r2SCAN+rVV10 gives MoO2Cl2 adsorbed on bare InP(110) (coverage 0.68 per nm², intact) (remark: this method missed its lab check) an electronic adsorption energy ΔE_ads, exothermic negative of -1.60 eV. r2SCAN gives a Ga atom (bonded to 4 O at 1.82 to 1.90 Å) in amorphous Ga2O3 (defect-free, quenched sample 2) (remark: such values missed their lab check; a learned potential made the glass; the sign means little, as η is near 1) a ⁷¹Ga quadrupole coupling C_Q (eQV_zz/h) of -8.7 MHz and a quadrupole asymmetry parameter η of 0.91.